{"formula": "Pd4PtAu3", "sg": "I4/mmm", "xc": "r2SCAN", "Fermi-level density of states g(EF) in the presence of SOC [per eV per atom]": 0.94}
{"formula": "MgAu5As", "sg": "P4/mmm", "xc": "HSE06", "computed bandgap energy [eV]": 0.00}
{"formula": "Hf2Fe3Sn", "sg": "P63/mmc", "xc": "r2SCAN", "average QTAIM atomic volume of Hf [Å3]": 15.2, "average QTAIM atomic volume of Fe [Å3]": 15.1, "average QTAIM atomic volume of Sn [Å3]": 20.8}
{"formula": "La4Ni13C4", "sg": "Cmmm", "xc": "r2SCAN", "unscreened plasma frequency [eV]": 1.87, "root-mean-square Fermi velocity [×10⁵ m/s]": 1.89, "product of resistivity and mean free path [×10⁻¹⁶ Ω m²]": 30.6, "ωp,min [eV]": 1.81, "ħω_p (max) [eV]": 1.99, "ρλ product along the best axis [×10⁻¹⁶ Ω m²]": 28.9}
{"formula": "ScRe2O6", "sg": "P21/c", "xc": "r2SCAN", "N_3d(EF) of Sc in states/(eV·Sc atom)": 0.053, "N_5d(EF) of Re in states/(eV·Re atom)": 1.03, "N_2p(EF) of O in states/(eV·O atom)": 0.13}
{"formula": "Sc2Ru5P3", "sg": "Cmc21", "xc": "r2SCAN", "average Bader charge of Sc [e]": 1.57, "average Bader charge of Ru [e]": -0.30, "average Bader charge of P [e]": -0.54}
{"formula": "Mg4Rh2GaAl", "sg": "P-6m2", "xc": "r2SCAN", "volume [A^3/atom]": 17.5}
{"formula": "LiYHfS4", "sg": "Imma", "xc": "r2SCAN shifted to the HSE06 gap", "computed offset of the absorption onset above the band gap [eV]": 0.29, "energy at which direct absorption first reaches 10 per micrometre [eV]": 3.32, "direct-transition absorption coefficient α(589 nm) [per μm]": 0.00, "ideal solar cell efficiency η (thickness L = 0.5 μm, direct absorption) [%]": 11.4}
{"formula": "gold(I) sulfide", "sg": "P4/nmm", "xc": "HSE06", "computed bandgap energy [eV]": 0.31}
{"formula": "Y5GaS4", "sg": "I4/m", "xc": "r2SCAN", "unscreened plasma frequency [eV]": 3.87, "root-mean-square Fermi velocity [×10⁵ m/s]": 6.66, "product of resistivity and mean free path [×10⁻¹⁶ Ω m²]": 22.3, "ωp,min [eV]": 3.61, "ħω_p (max) [eV]": 4.33, "ρλ product along the best axis [×10⁻¹⁶ Ω m²]": 18.1}
{"formula": "SrZrSiO5", "sg": "C2/c", "xc": "r2SCAN", "stiffness coefficient c44 [GPa]": 35.0, "stiffness coefficient c55 [GPa]": 84.8, "stiffness coefficient c66 [GPa]": 53.5, "stiffness coefficient c15 [GPa]": 47.8, "stiffness coefficient c25 [GPa]": 6.1, "stiffness coefficient c35 [GPa]": -17.6}
{"formula": "CaFe(NO)(CN)5·4H2O", "sg": "P-1", "xc": "r2SCAN", "band gap Eg neglecting spin-orbit coupling (r2SCAN) [eV]": 2.69}
{"formula": "NaHfAsSe", "sg": "R3m", "xc": "r2SCAN shifted to the HSE06 gap", "computed offset of the absorption onset above the band gap [eV]": 0.99, "energy at which direct absorption first reaches 10 per micrometre [eV]": 2.06, "direct-transition absorption coefficient α(589 nm) [per μm]": 12, "ideal solar cell efficiency η (thickness L = 0.5 μm, direct absorption) [%]": 9.3}
{"formula": "Sc3Pd2Ga4", "sg": "C2/m", "xc": "r2SCAN", "product of resistivity and electron mean free path along the least favourable axis [×10⁻¹⁶ Ω m²]": 33.2}
{"formula": "Sc6Ni5Ru", "sg": "Cmmm", "xc": "r2SCAN", "ε1 at 633 nm": -1.2, "imaginary part of the relative permittivity at 633 nm": 7.6}
{"formula": "layered LiRhO2", "sg": "R-3m", "xc": "r2SCAN", "B/G": 2.35, "speed of sound (longitudinal) [km s⁻¹]": 5.81, "transverse acoustic velocity [km s⁻¹]": 3.03, "mean sound speed [km s⁻¹]": 3.39, "θ_Debye [K]": 478, "κL,min [W m⁻¹ K⁻¹]": 1.5}